When stannite Cu₂HgSe₄Sn (I4̄2m) ([001]–[110] shear strain: +3%) is calculated with PET-MAD-S 1.6+D3(BJ) (machine-learned potential), the min. optical phonon freq. at Γ (imag. as negative) is 35.88 cm⁻¹.

When Cu₂HgSe₄Si (I4̄2m) ((001) in-plane biaxial strain of -1.5%) is calculated with PET-OMAD-S (machine-learned potential) (remark: without LO-TO splitting), the highest-frequency Γ mode without LO–TO splitting is 409 cm⁻¹.

When GaMg₂SrZn (I4mm) is calculated with r2SCAN meta-GGA, the ρλ figure of merit for c-axis transport is 10.72 10⁻¹⁶ Ω m².

When In₃Te (R3̄m) is calculated with HSE06 hybrid DFT, the computed VBM–CBM gap is 0.00 eV.

When AuGaNi₂ (P4/mmm) ((001) in-plane biaxial strain of +2.4%) is calculated with r2SCAN meta-GGA, the min. optical phonon freq. at Γ (imag. as negative) is 85.80 cm⁻¹.

When Ni₂Pt₇ (P3̄1m) (biaxially strained by +2.4% in the (112̄0) plane, cell otherwise fixed) is calculated with DFT (PBEsol), the net spin moment is 0.38 μB/atom.

We ran DFT (PBEsol) on cesium magnesium iodide (P6₃/mmc) (remark: without LO-TO splitting) and found that its highest-frequency Γ mode without LO–TO splitting is 273 cm⁻¹.

When Cl₆CsInK₂ (R3̄) is calculated with HSE06 hybrid DFT, the computed VBM–CBM gap is 5.23 eV.